Simulation summary

| formula | system | functional | remark | vibrational frequency in the harmonic approximation [cm⁻¹] |
|---|---|---|---|---|
| Q³ α-cristobalite SiO2(101) surface (4.9 SiOH nm⁻²) | band of the wag of CH2 bonded to C and Ru (the higher in wavenumber of 2 such; one mode per cell) at the reacting site after the step O-H* + Ru(EtCp)(dmpd) → O-Ru(dmpd)* + EtCpH (dmpd = 2,4-dimethylpentadienyl), A_cell = 1.6 nm² | r2SCAN+rVV10 | such values missed their lab check in r2SCAN+rVV10; the product may have lower forms | 1057 |